Calculated properties

ordered Cd0.125Hg0.375Mg0.5S0.25Se0.75 [Cm], +1% uniaxial strain along [010] / GGA-PBEsol (remark: doubtful: the gap is so narrow that the bands may be inverted) / mean electron mass 0.06 electron masses
As1 O8 Sc2 V1 [Amm2], +0.75% biaxial strain in the (001) plane / evGW0@r²SCAN / theoretical band gap 6.31 eV
As2 Ga3 N1 [I-4m2], +1.6% biaxial strain in the (001) plane / r²SCAN / strain normal to the (001) plane -1.521 %
pyrite-type GeN2 / HSE / onset of strong absorption (10 per μm) 4.938 eV / reflectance at 589 nm 17.48 % / refractive index at 589 nm 2.437 / extinction coefficient at 589 nm 0.000 / refractive index at 193 nm 3.179 / extinction coefficient at 193 nm 0.440
ordered Cd0.6Zn0.4Te [I-4m2] / Stillinger-Weber (force field) / bulk modulus 47 GPa
Ti-Co-Au compound Ti6CoAu [I4/mmm] / GGA-PBEsol / density of states within about 0.2 eV of the Fermi level 1.132 states/eV per atom / shear modulus (Hill average) 55.73 GPa / Young's modulus (Hill average) 147.8 GPa / elastic constant C11 217.6 GPa / elastic constant C12 97.76 GPa / elastic constant C13 121.2 GPa
C2H8IN [C2/m] / DFT-LDA / theoretical smallest direct gap 4.262 eV
Rh-Ni-Ag compound RhNi3Ag4 [R3m] / PET-OMat-S (machine-learned potential) (remark: without LO-TO splitting) / top optical phonon 256 cm⁻¹